Computed values

- alpha-alumina, P<sub>O</sub> center, total magnetization (μB): 0 for q = +3, 1 for q = +2, metastable minimum for q = +3: DD-r2SCAN (remark: it has rearranged away from the named sites; one charge is never the lowest (negative U); such values missed their lab check) vertical photoluminescence energy for electron capture at charge +3 3.15 eV, vertical photoionization energy for electron emission from charge state +2 8.63 eV, vertical PL energy, valence band hole captured by the defect at q = +2 1.52 eV, vertical photoionization energy for hole emission from charge state +3 7.00 eV
- amorphous HfO2 with 6.7 OH per nm², reaction [C2H2N3]* + Hf(NMe2)4 → NMe2* + [C2H2N3]Hf(NMe2)3* (Hf(NMe2)4 = tetrakis(dimethylamido)hafnium) at a full inhibitor layer of 1,2,4-triazole (bound by triazole + OH* → C2H2N3* + H2O; 4.2 per nm²), less one molecule per cell,, 1.19 nm² cell, gas at 10 Pa: transition-state theory on rev-vdW-DF2//r2SCAN+rVV10 (remark: not checked against measurements; from a constrained structure, not a true saddle; one patch of a glass that a learned potential made; with estimated vibrations) log10(k/s⁻¹) from the adsorbed state at 250 °C 1.0
- 2×1 reconstruction of the clean Si(001) surface, reaction SiH2Cl2(g) → SiH2Cl* + Cl* (dissociative adsorption; the two halves go to the two atoms of one dimer) at whichever two nearby dimer atoms give the lowest path (bare Si and bare Si), surface supercell of 2.36 nm²: r2SCAN+rVV10 product-state bond length of the newly formed Si–Si bond 2.33 Å, length of the newly formed Cl-Si bond in the product 2.08 Å
- low-density amorphous InGaZnO<sub>4</sub> (4.75 g/cm³), O atom (of a hydroxyl; neighbours Ga at 1.81 Å (which has 4 O), Zn at 1.96 Å (4 O); H at 1.034 Å; 1.03 Å from the defect) at interstitial H (charge +1; as a hydroxyl; nearest metals Ga at 2.2 Å, Zn at 2.3 Å, Zn at 2.4 Å, In at 3.1 Å and Ga at 3.1 Å): LAK on r2SCAN geometries (remark: such values missed their lab check; a learned potential made the glass; includes a lasting rearrangement of the glass) ¹⁷O quadrupolar coupling constant C_Q 4.95 MHz, η<sub>Q</sub> 0.30
- near-interface carbon interstitial in SiO<sub>2</sub>/4H-SiC(1-100), in a-SiO<sub>2</sub>, 5.7 Å from interface 1, bonded to 1 O + 1 Si for q = +2 and 1 O + 2 Si for q = -2: HSE06 (remark: one site in one model; includes a wider rearrangement of the stack; this method missed its lab check) +2/0 CTL referenced to the 4H-SiC VBM 0.42 eV, +2/0 transition level below the CBM of 4H-SiC 2.72 eV, E(+2/0) − E<sub>V</sub>, with E<sub>V</sub> of amorphous SiO<sub>2</sub> 2.72 eV, (+2/0) charge transition level below the CBM of amorphous SiO<sub>2</sub> 4.75 eV
- the reaction Rh(CH2CHCH2)2* → Rh(CH2CHCH2)(CH2CHCH)* + H* on Rh(211): r2SCAN+rVV10//rev-vdW-DF2 (remark: this method puts whole depositions too far uphill; the slab's lower magnetic state isn't used) reaction energy with each species adsorbed separately -0.31 eV
- polar o-ZrO<sub>2</sub> co-doped on the cation sublattice with Y (6.25%) and Nb (6.25%), fully relaxed, one Zr<sub>28</sub>Y<sub>2</sub>Nb<sub>2</sub>O<sub>64</sub> SQS, uniform switching through the tetragonal P4_2/nmc structure: LDA (remark: not checked against measurements) relative energy of the reversed state (initial state = 0, dopants not redistributed) -3.0 meV per formula unit, P<sub>s</sub> along c (ΔP/2) 56.1 μC/cm2
- missing O atom with F added, near the boundary of amorphous HfO<sub>2</sub> on amorphous InGa<sub>3</sub>Zn<sub>2</sub>O<sub>8</sub>, 6.3 Å into the a-InGa<sub>3</sub>Zn<sub>2</sub>O<sub>8</sub> from interface 1: r2SCAN (remark: one site in one model; shallow levels aren't counted; includes a wider rearrangement of the stack) stable defect charge from VBM to CBM of amorphous InGa<sub>3</sub>Zn<sub>2</sub>O<sub>8</sub> 1 e
- amorphous ternary oxide containing indium and zinc in a mole ratio of 1 to 1, In atom (bonded to 6 O; 2.81 Å from the defect) at interstitial H (charge -1; as a hydroxyl; nearest metals In at 2.3 Å, In at 2.7 Å, Zn at 2.8 Å, In at 2.8 Å and Zn at 3.0 Å): LAK on r2SCAN geometries (remark: such values missed their lab check, which had only other elements; a learned potential made the glass; it may ionize in a larger cell; metals trap two of the electrons, and in HSE06 such forms are almost never as stable as charge +1; includes a lasting rearrangement of the glass) ¹¹⁵In NMR quadrupolar coupling parameter C_Q 193 MHz
- gas-phase reaction MoMe6 + H2O → MoMe5(OH) + CH4: transition-state theory on r2SCAN-D4//PBE0-D3(BJ) (remark: not checked against measurements; the barrier from the reactants' complex may be much higher) log10 of the rate per molecule in s⁻¹ at a co-reactant partial pressure of 100 Pa and 200 °C -2.7, log10 of the rate per molecule in s⁻¹ at a co-reactant partial pressure of 100 Pa and 300 °C -1.9, log10 of the rate per molecule in s⁻¹ at a co-reactant partial pressure of 100 Pa and 400 °C -1.3
- reaction CH<sub>3</sub>CF<sub>3</sub>(g) + e⁻ → CH<sub>3</sub>CF<sub>2</sub>⁺(g) + F⁻(g) + e⁻, parent molecule: 1,1,1-trifluoroethane: CCSD(T)//ωB97X-D3(BJ) (remark: not checked against measurements) thermodynamic threshold energy at 0 K 9.86 eV
- initially bare Cu(111), after adsorbing 1.5 N per nm², 0.66 nm² cell: r2SCAN+rVV10 (remark: this method missed its lab check on level shifts) work function Φ 5.22 eV, change in work function from the unmodified surface 0.28 eV